Computed values

compound  case  method  remark  activation barrier from the adsorbed reactant [eV]
the reaction Ru(CH2CHCHCH2)(PhEt)* → Ru(CH2CHCHCH)(PhEt)* + H* on Ru(0001) precovered with 7.5 CO per nm²  1.59 nm² cell, PhEt: ethylbenzene  rev-vdW-DF2  this method missed its lab check on clean surfaces' barriers; an adsorbate's ring lies on the surface, and has nearly left its metal; an adsorbed state may be short-lived  0.49
Ir(CH₂CHCH₂)(CO)₃* → Ir(CH₂CHCH)(CO)₃* + H* on Ir(211) precovered with 2.2 CH₂CHCH₂/nm²  1.82 nm² cell  RPBE//rev-vdW-DF2  it may split as it lands  0.56